{"compound": "YAuO2", "space_group": "R-3m, rhombohedral", "method": "HSEsol", "formation energy [eV per atom]": -2.37}
{"compound": "PbPtBr6", "space_group": "C2/c", "method": "r²SCAN+rVV10", "formation energy [eV per atom]": -0.62}
{"compound": "Y32RhBi15Sb16", "space_group": "Pm-3m", "method": "r2SCAN", "formation energy [eV per atom]": -1.23}
{"compound": "NaLi8Sb3", "space_group": "P-3m1", "method": "optB86b-vdW", "formation energy [eV per atom]": -0.64}
{"compound": "SrRhAl4", "space_group": "Cmcm, orthorhombic", "method": "r2SCAN", "formation energy [eV per atom]": -0.50}
{"compound": "CeYAl2O6", "space_group": "R32, rhombohedral", "method": "r²SCAN+U", "formation energy [eV per atom]": -3.68}
{"compound": "RbCa2Th2Ti4VO16", "space_group": "P-1, triclinic", "method": "r2SCAN", "formation energy [eV per atom]": -3.40}
{"compound": "TlZnB5O10", "space_group": "P21/c, monoclinic", "method": "r2SCAN", "formation energy [eV per atom]": -2.20}
{"compound": "CeMgZr3N6", "space_group": "Cmc21", "method": "r2SCAN", "formation energy [eV per atom]": -1.69}
{"compound": "Na2PdTiO4", "space_group": "I4/mmm, tetragonal", "method": "r²SCAN+U", "formation energy [eV per atom]": -1.90}
{"compound": "Fe5Pt4", "space_group": "C2/m, monoclinic", "method": "r2SCAN", "formation energy [eV per atom]": -0.21}
{"compound": "NbAl12", "space_group": "R-3, rhombohedral", "method": "r2SCAN", "formation energy [eV per atom]": -0.07}
{"compound": "K2MoO4", "space_group": "Fd-3m, cubic", "method": "r2SCAN", "formation energy [eV per atom]": -2.24, "measured": "K2MoO4 (C2/m): formation enthalpy -1498.7 kJ/mol (298 K)"}
{"compound": "CuNi14CoTh16N32", "space_group": "Cm", "method": "r2SCAN", "formation energy [eV per atom]": -1.05}
{"compound": "Zn3Ga6AlGe3N13", "space_group": "P63", "method": "r2SCAN", "formation energy [eV per atom]": -0.54}
{"compound": "Ta3Ru2Hg2", "space_group": "I4/mmm", "method": "r2SCAN", "formation energy [eV per atom]": -0.09}
{"compound": "Zn16Al15Ge2As15S16", "space_group": "R3m, rhombohedral", "method": "r²SCANh", "formation energy [eV per atom]": -0.78}
{"compound": "Sr6Cr2Ge3WO18", "space_group": "P-3m1, trigonal", "method": "r2SCAN", "formation energy [eV per atom]": -2.66}
{"compound": "LiAg24Ca7F48", "space_group": "Cmm2, orthorhombic", "method": "r2SCAN", "formation energy [eV per atom]": -2.02}
{"compound": "Co2Sb3As", "space_group": "P21, monoclinic", "method": "r²SCAN+rVV10", "formation energy [eV per atom]": -0.15}
{"compound": "HfTiV2Si2", "space_group": "Pmma, orthorhombic", "method": "r2SCAN", "formation energy [eV per atom]": -0.73}
{"compound": "CaTi2O5", "space_group": "Cmmm", "method": "HSE06", "formation energy [eV per atom]": -3.15}
{"compound": "MgPt2O4(OH)F", "space_group": "P63/m, hexagonal", "method": "r2SCAN", "formation energy [eV per atom]": -1.38}
{"compound": "NaBiTe2", "space_group": "C2/c", "method": "r²SCAN+rVV10", "formation energy [eV per atom]": -0.60}